Task: estimate the r2SCAN+D3(BJ) result for the point defect Vac_{N}× (site 6 of 6) in indium aluminum nitride In₅AlN₆ (space group P3m1, No. 156) (36-site supercell, all Δμ = 0 relative to the elemental phases).
Answer: formation energy 2.69 eV

Task: estimate the PBEsol result for the point defect Vac_{O}× (next to 3 In and 1 Zn) in indium gallium zinc oxide InGaZnO₄ (space group R3m, No. 160) (28-site supercell, all Δμ = 0 relative to the elemental phases).
Answer: formation energy 4.19 eV

Task: estimate the PBE result for a neutral H interstitial in NiSbTe4 (space group P2/m) (24-atom cell, from the pure elements).
Answer: formation energy 0.58 eV

Q: What does LDA give for a neutral H interstitial in Ta2Si (space group I4/mcm) (24-atom cell, Si-rich)?
A: The formation energy is -0.48 eV.

Q: What does MACE-MPA-0 (machine-learned potential) give for the point defect Liᵢ× in ordered Si₀.₅Ge₀.₅ (space group P1, No. 1) (32-atom simulation cell, Ge-rich chemical potentials)?
A: The formation energy is 0.00 eV.

Q: What does LDA give for the point defect Sᵢ× in GeSSe (space group P3m1, No. 156) (24-site supercell, all Δμ = 0 relative to the elemental phases) (remark: doubtful: it includes the strain energy of another functional's geometry)?
A: The formation energy is 0.35 eV.

Q: What does PBEsol give for the point defect Vac_{Ag}× (site 2 of 3) in Li₃Ag₃Cl₅Br (space group P3m1, No. 156) (36-site supercell, all Δμ = 0 relative to the elemental phases)?
A: The formation energy is 0.28 eV.

Q: What does PBE give for a neutral Y vacancy in rock-salt YS (space group Fm-3m) (32-atom cell, Y-rich)?
A: The formation energy is 1.08 eV.

Task: estimate the MACE-MPA-0 (machine-learned potential) result for the point defect S_{C}× in Al₂CS (space group R3m, No. 160) (28-site supercell, all Δμ = 0 relative to the elemental phases).
Answer: formation energy -0.80 eV

Q: What does PBEsol give for the point defect Vac_{Ba}× in barium lanthanum copper oxide Ba₂LaCu₃O₆ (space group P4/mmm, No. 123) (24-site supercell, all Δμ = 0 relative to the elemental phases)?
A: The formation energy is 6.97 eV.

Q: What does PET-OMat-S (machine-learned potential) give for the point defect Vac_{In}× (site 3 of 4) in indium gallium nitride In₂GaN₃ (space group P3m1, No. 156) (36-site supercell, all Δμ = 0 relative to the elemental phases)?
A: The formation energy is 5.87 eV.

Task: estimate the PBEsol result for a neutral Nb vacancy (12-fold site) in Nb5Se4 (space group I4/m) (27-atom cell, Nb-rich).
Answer: formation energy 1.91 eV

Q: What does PET-OMat-S (machine-learned potential) give for a neutral As-on-In antisite in In4AsN3 (space group P-43m) (32-atom cell, from the pure elements)?
A: The formation energy is 0.98 eV.

Task: estimate the PET-MAD-S 1.6 (machine-learned potential) result for a neutral Rh vacancy in LiRh (space group P-6m2) (36-atom cell, Li-rich).
Answer: formation energy 1.35 eV

Q: What does optB86b-vdW give for a neutral Ta vacancy in ZrTaC2 (space group R-3m) (28-atom cell, from the pure elements) (remark: doubtful: it includes the strain energy of another functional's geometry)?
A: The formation energy is 6.61 eV.

Task: estimate the vdW-DF2 result for the point defect Ga_{As}× (next to 4 Ga) in Ga₂AlPAs₂ (space group P3m1, No. 156) (24-site supercell, all Δμ = 0 relative to the elemental phases) (remark: doubtful: it includes the strain energy of another functional's geometry).
Answer: formation energy 1.39 eV

Task: estimate the PBEsol result for a neutral Au vacancy in δ-AuSn (space group P63/mmc) (32-atom cell, Au-rich).
Answer: formation energy 0.63 eV

Q: What does PBEsol give for a neutral Ru-on-Ir antisite in RuIrO4 (space group Cmmm) (under -1.5% of biaxial strain in the (100) plane ({110} on the underlying tetragonal axes), 24-atom cell, from the pure elements) (remark: doubtful)?
A: The formation energy is -0.84 eV.

Q: What does PET-OMat-S (machine-learned potential) give for a neutral In-on-Sb antisite (site 1 of 2) in In4PAsSb2 (space group R3m) (32-atom cell, from the pure elements)?
A: The formation energy is 1.11 eV.

Task: estimate the PBE result for the point defect Vac_{Si}× (site 6 of 9) in Ge₅Si₉ (space group P1, No. 1) (28-atom simulation cell, Ge-rich chemical potentials).
Answer: formation energy 2.77 eV

Task: estimate the PBE result for the point defect Sn_{Zn}× in zinc tin oxide ZnSnO₃ (space group R32, No. 155) (40-site supercell, all Δμ = 0 relative to the elemental phases) (remark: doubtful).
Answer: formation energy 1.35 eV

Q: What does vdW-DF-cx give for the point defect Vac_{As}× (next to 1 Al and 3 Ga) in ordered Ga₀.₈Al₀.₂As (space group Imm2, No. 44) (30-site supercell, all Δμ = 0 relative to the elemental phases) (remark: doubtful: it includes the strain energy of another functional's geometry)?
A: The formation energy is 3.11 eV.

Q: What does PET-OMAD-S (machine-learned potential) give for the point defect Vac_{Ta}× (next to 3 Ge and 7 Si) in ordered TaWGe₁.₅Si₂.₅ (space group Pm, No. 6) (24-site supercell, all Δμ = 0 relative to the elemental phases)?
A: The formation energy is 3.24 eV.

Task: estimate the LDA result for the point defect Vac_{Li}× (10-fold site) in Li₅ScN₂Te (space group P4/mmm, No. 123) (36-site supercell, all Δμ = 0 relative to the elemental phases).
Answer: formation energy 2.75 eV